DFT results

At the r2SCAN+U+rVV10 level, Br6 Mn1 Tl4 (P4/mnc, tetragonal) shows a formation energy of -1.05 eV/atom. At the r2SCAN+U level, KSr2PuO5 (Immm) shows a formation energy of -2.90 eV/atom. According to r2SCAN+rVV10, BaSnH2Cl8 (P-1) has an electrons per atom (filled shells, Ba 5p) of 6.0, a band centre from the valence band top (filled shells, Ba 5p) of -11.19 eV, an electrons per atom (filled shells, Sn 5s) of 1.1, a band centre from the valence band top (filled shells, Sn 5s) of -7.89 eV, an electrons per atom (filled shells, Sn 5p) of 1.8 and an electrons per atom (filled shells, H 1s) of 0.5. At the r2SCAN level, Sr2Ag2SeSF2 (P4mm) shows a r2SCAN gap without the coupling of 1.60 eV. At the r2SCAN level, In3 Sr1 (Cmcm, orthorhombic) shows a colour CIELAB (L*) of 86, a colour CIELAB (a*) of 0.00, a colour CIELAB (b*) of 4 and a colour CIELAB (C*) of 4. At the r2SCAN level, Al1 N2 P1 Ti4 (P6̄m2, hexagonal) shows a field gradient Vzz (Al) of -4.37 ×10²¹ V/m², a field gradient's asymmetry (Al) of 0.00, a quadrupole coupling size (Al) of 15.5 MHz, a highest NQR line (Al) of 4.65 MHz, a field gradient Vzz (P) of -2.72 ×10²¹ V/m² and a field gradient's asymmetry (P) of 0.00. At the r2SCAN+rVV10 level, Br3 Ga1 In1 Tl1 (P2₁/m, monoclinic) shows an electrons per atom (filled shells, Tl 6s) of 1.9, a band centre from the valence band top (filled shells, Tl 6s) of -5.19 eV, an electrons per atom (filled shells, Tl 6p) of 0.8, an electrons per atom (filled shells, In 5s) of 1.8, a band centre from the valence band top (filled shells, In 5s) of -3.48 eV and an electrons per atom (filled shells, In 5p) of 1.0. According to r2SCAN, Ba8 In1 Sr2 (P1̄, triclinic) has a mean Bader basin volume (Ba) of 53.8 Å³, a mean Bader basin volume (Sr) of 68.6 Å³ and a mean Bader basin volume (In) of 74.1 Å³.